| Compound | Method | Remark | Binding energy of the free neutral atom to the sheet (positive if bound) [eV] |
|---|---|---|---|
| intralayer Al interstitial in free-standing monolayer 2H-WSe2 | r²SCAN+rVV10 | the same atoms are lower as another defect; not checked against measurements | -0.67 |
| Ti adatom on a freestanding 2H-MoS2 monolayer | rev-vdW-DF2 | not checked against measurements | 3.58 |
| interstitial Si inside the layer in free-standing monolayer 2H-MoTe2 | rev-vdW-DF2 | not checked against measurements | 3.44 |
| Na atom adsorbed on the surface of a freestanding 1T-PtSe2 monolayer | HSE06 | depends on the cell's size; not checked against measurements | 1.48 |
| an adatom of Ge on free-standing monolayer 2H-WS2 | HSE06 | not checked against measurements | 0.77 |
| intralayer Ti interstitial in free-standing monolayer 2H-MoSe2 | r²SCAN+rVV10 | the same atoms are lower as another defect; not checked against measurements | 2.47 |
| an adatom of Bi on free-standing monolayer h-BN | rev-vdW-DF2 | not checked against measurements | 0.18 |
| S atom adsorbed on the surface of a freestanding 1T-HfS2 monolayer | HSE06 | not checked against measurements | 1.93 |
| isolated bismuth adatom on an unsupported phosphorene monolayer | rev-vdW-DF2 | not checked against measurements | 1.04 |